First-principles data

first transition state for cleavage of the Si–Ge bond in the SiGe cluster model Si(GeH$_3$)(OH)$_2$-GeH$_3$ by HF$_2$⁻ in aqueous solution, 4 further explicit waters, etchant at 1 mol/L, associative path; at this point: Si-F forms by B3LYP-D4/C-PCM → d(Si–Ge) for the bond to the leaving group 2.397 Å, imaginary frequency magnitude 126 cm^-1, forming Si–F bond distance 2.118 Å, attack angle relative to the bond to the leaving group 81 degrees